Computed values

With scalar-relativistic r2SCAN, we obtain for a pair of neutral S and Ru atoms in vacuum (lowest electronic state identified) a highest occupied molecular orbital (HOMO) energy at r = 1.2 Å of -4.13 eV, a highest occupied molecular orbital (HOMO) energy at r = 1.3 Å of -4.46 eV, a highest occupied molecular orbital (HOMO) energy at r = 1.4 Å of -4.58 eV, a highest occupied molecular orbital (HOMO) energy at r = 1.5 Å of -4.64 eV, a highest occupied molecular orbital (HOMO) energy at r = 1.6 Å of -4.77 eV and a highest occupied molecular orbital (HOMO) energy at r = 1.8 Å of -5.08 eV.
With transition-state theory on HSE06-D3(BJ)//r2SCAN+rVV10, we obtain for triethylaluminium adsorbed on methyl-functionalized amorphous SiO₂ (model of SiOCH) with 2.8 Si-CH₃/nm² and 1.4 OH/nm² (10 Pa gas pressure, 1.45 nm² cell) (remark: not checked against measurements; one patch of a glass that a learned potential made; the slab may have a lower form) a common logarithm of the fraction of sites occupied by the intact molecule at equilibrium at 250 °C, disregarding reactions of -4.7.
Calculations on C on Si's site in TiSi2 [Cmcm] (the 4c Si site whose nearest neighbor is Si at 2.51 Å) with LAK + defect scattering theory (remark: not checked against measurements; another form has nearly the same energy) yield an isotropic average of the dilute-limit defect resistivity per at.% of 18.8 μΩ cm per at.%.
With r2SCAN+rVV10, we obtain for Al/Ta co-doped orthorhombic Pbcn HfO₂ with 3.12% Al and 3.12% Ta on the cation sites (fully relaxed, single Hf₃₀AlTaO₆₄ SQS) a cell volume normalised by the number of cation sites of 36.01 Å3.
Calculations on gaseous CHClBr⁻ (singlet, anion of: bromochloromethyl radical) with ωB97X-D3(BJ) yield a zero-point energy correction of 0.397 eV.
With RPBE//rev-vdW-DF2, we obtain for the reaction C2H4* → CH2CH* + H* on Rh(111) precovered with 4.0 CH per nm² (1.01 nm² cell) an activation energy from the adsorbed reactant of 0.47 eV, a reverse reaction barrier with respect to separately adsorbed products of 0.41 eV and a difference in gas-referenced transition-state energy between the covered and clean surfaces (covered − clean) of 0.12 eV.
With transition-state theory on rev-vdW-DF2//r2SCAN+rVV10, we obtain for (cyclopentadienyl)tris(dimethylamido)hafnium adsorbed on a full inhibitor layer of butanethiol (bound by BuSH + OH* → C4H9S* + H2O; 3.3 per nm²), less one molecule per cell, on non-crystalline HfO₂ with 6.7 surface OH groups per square nanometer (A = 1.19 nm² per cell) (remark: not checked against measurements; one patch of a glass that a learned potential made; with estimated vibrations) an Arrhenius Ea for molecular desorption at 250 °C of 0.63 eV, a decadic logarithm of the molecular desorption rate constant in s⁻¹ at 150 °C of 11.5 and a decadic logarithm of the molecular desorption rate constant in s⁻¹ at 250 °C of 13.0.
Calculations on the aqueous cleavage of the Si-H bond of Si(OSiH3)(SiH3)(OH)-H (a cluster model of silicon with oxygen) by OH⁻ (1 M etchant, 3 more waters treated explicitly, associative channel) with ωB97M-V/SMD//B3LYP-D4 (remark: this method missed its lab check) yield a gas-phase electronic contribution to ΔG‡ at 25 °C of 49.5 kJ/mol, a solvation part of ΔG_act (continuum model, T = 25 °C) of 11.0 kJ/mol, a ZPE part of the Gibbs barrier (25 °C) of -15.5 kJ/mol, a thermal contribution to the activation enthalpy (excluding zero-point energy) at 25 °C of -1.3 kJ/mol and an entropy correction (-TΔS) to the Gibbs activation energy at 25 °C of 1.3 kJ/mol.